Calculated properties

| Crystal | Space group | System | Functional | Remark | Result | experiment |
|---|---|---|---|---|---|---|
| Mo3S4Te2 | Cm | - | vdW-DF2 | doubtful | electron effective mass 0.98 m_e | - |
| CuNi2 (001) surface | C2/c | 6.1 Å film | DFT-HSE06 | doubtful: the cells may be in different spin or electronic states, so their differences needn't come from the stated change | work function 4.31 eV | - |
| AuSb (110) surface | Fm-3m | 6.0 Å film | DFT-HSE06 | - | density of states within about 0.2 eV of the Fermi level 0.461 states/eV per atom | - |
| Mg5Sb (100) surface | Cmmm | 6.6 Å film | BEEF-vdW | - | calculated band gap 0.00 eV | - |
| AgCu15Al4 | P4/mmm | Ge substituting for Al (site 2 of 2), 25% Ge | optB86b-vdW | - | density of states within about 0.4 eV of the Fermi level 0.293 states/eV per atom | - |
| In6Cu4IrCo | C2/m | - | DFT-r2SCAN | doubtful: the cell and its end members may not have kept one structure | energy of mixing from CoCu2In3 and IrCu2In3 in the P-3m1 structure 0.552 meV/atom | - |
| Pt3Np | P6_3/mmc | neutral Np vacancy defect (Vac_{Np}) (site 1 of 2), 32-atom cell | DFT-PBEsol | - | density of states within about 0.4 eV of the Fermi level 1.889 states/eV per atom; spin polarisation near the Fermi level 83.37 %; net spin moment of the cell 19.19 μB; largest spin moment on one atom 2.916 μB | - |
| PtRh2ScB | P4/mmm | - | r2SCAN+SOC | - | density of states within about 0.4 eV of the Fermi level 0.145 states/eV per atom | - |
| strontium zirconium selenide (SrZrSe3) | Pnma | (010) surface, 3.9 Å film | r2SCAN+D3(BJ) | - | ionization potential 6.39 eV | - |
| zirconium titanate (ZrTiO4) | Pmc2_1 | - | DFT-PBEsol | - | onset of strong absorption (10 per μm) 3.356 eV; reflectance at 589 nm 17.58 %; refractive index at 589 nm 2.444; extinction coefficient at 589 nm 0.000; refractive index at 193 nm 2.348 | ZrTiO4 (Pbcn): refractive index 2.2 (film, at 500 nm) |
| BiYMg2O6 | R3 | neutral O vacancy defect (Vac_{O}) (site 2 of 2), 40-atom cell | DD-r2SCANH | doubtful | calculated widest gap near the Fermi level 2.358 eV | - |
| AlB2-type titanium diboride | P6/mmm | Sn-for-Ti substitution (Sn_{Ti}), 1 in 8 | WC | doubtful: it includes the strain energy of another functional's geometry | substitution energy 7.54 eV | - |